Computed values

With PBEsol, we obtain for the perovskite modification of BaTiO$_3$ ((001) film at +3% biaxial strain, space group Amm2, pseudocubic axes a ≤ b, single domain at 0 K and fixed strain) (remark: the same calculation in r2SCAN+rVV10 missed its lab check; the cell is polar, so this may be a frozen ferroelectric's response) a lowest principal static permittivity of 19.8, a middle principal static permittivity of 33.1 and a highest principal static permittivity of 76.1.
With PBEsol, we obtain for a rutile TiO$_2$ supercell (16 formula units) containing 1 oxygen vacancy and 2 Al substituting for Ti (lowest arrangement found, (101) film at -1% biaxial strain, space group P1, the ideal rutile cell's axes, single domain at 0 K and fixed strain) (remark: the same calculation in r2SCAN+rVV10 missed its lab check; the rutile cell can't hold a distortion that may lower it; a very soft mode makes the permittivity uncertain normal to the film; functionals disagree over twofold along one direction; for one orientation of the dopants; the cell is polar, so this may be a frozen ferroelectric's response; undoped rutile TiO2 comes out much too soft) a lowest principal static permittivity of 68.0, a middle principal static permittivity of 145 and a highest principal static permittivity of 4060.
With LDA, we obtain for anatase TiO$_2$:Nd,F (1 Nd replacing Ti, 1 F replacing O, 8-formula-unit cell) (lowest arrangement found, stress-free, space group Cm, the ideal anatase cell's axes a ≤ b, single domain at 0 K and fixed strain) (remark: the same calculation in r2SCAN+rVV10 missed its lab check; a very soft mode makes the permittivity uncertain along one axis; functionals disagree over twofold along one direction; the cell is polar, so this may be a frozen ferroelectric's response) a lowest principal static permittivity of 23.7, a middle principal static permittivity of 32.4 and a highest principal static permittivity of 80.5.
With r2SCAN+rVV10 with PBEsol's Born charges and ε∞, we obtain for a (100) superlattice of rutile TiO2 and GeO2 (3 and 3 cation planes in turn, stress-free, space group P2/m, the ideal rutile cell's axes, single domain at 0 K and fixed strain) (remark: this method missed its lab check; undoped rutile TiO2 comes out much too soft) a lowest principal static permittivity of 25.7, a middle principal static permittivity of 41.6 and a highest principal static permittivity of 113.
With PBEsol, we obtain for Al/Sb co-substituted rutile TiO$_2$ (1 Al and 1 Sb per 16 f.u., each replacing one Ti) (lowest arrangement found, stress-free, space group Fmm2, the ideal rutile cell's axes a ≤ b, single domain at 0 K and fixed strain) (remark: the same calculation in r2SCAN+rVV10 missed its lab check; a very soft mode makes the permittivity uncertain along one axis; functionals disagree over twofold along one direction; the cell is polar, so this may be a frozen ferroelectric's response; undoped rutile TiO2 comes out much too soft) a lowest principal static permittivity of 275, a middle principal static permittivity of 381 and a highest principal static permittivity of 670.
Calculations on a perovskite cell of 8 BaTiO$_3$ units with 2 of its titanium atoms replaced by zirconium (one quasi-random cell, stress-free, space group Cm, pseudocubic axes a ≤ b ≤ c, single domain at 0 K and fixed strain) with LDA (remark: the same calculation in r2SCAN+rVV10 missed its lab check; the cell is polar, so this may be a frozen ferroelectric's response) yield a lowest principal static permittivity of 28.5, a middle principal static permittivity of 58.1 and a highest principal static permittivity of 64.6.
Calculations on a rutile TiO$_2$/GeO$_2$ (001) superlattice (1 and 3 cation planes in turn, stress-free, space group Cmmm, the ideal rutile cell's axes a ≤ b, single domain at 0 K and fixed strain) with LDA (remark: the same calculation in r2SCAN+rVV10 missed its lab check; undoped rutile TiO2 comes out much too soft) yield a lowest principal static permittivity of 18.4, a middle principal static permittivity of 21.9 and a highest principal static permittivity of 28.8.
Calculations on perovskite CaTiO$_3$ with 1 Y and 1 Ta both substituting for Ti per 8 formula units (lowest arrangement found, stress-free, space group P1, pseudocubic axes a ≤ b ≤ c, single domain at 0 K and fixed strain) with PBEsol (remark: the same calculation in r2SCAN+rVV10 missed its lab check; the cell is polar, so this may be a frozen ferroelectric's response; r2SCAN+rVV10 overestimates undoped CaTiO3's permittivity) yield a lowest principal static permittivity of 85.9, a middle principal static permittivity of 118 and a highest principal static permittivity of 186.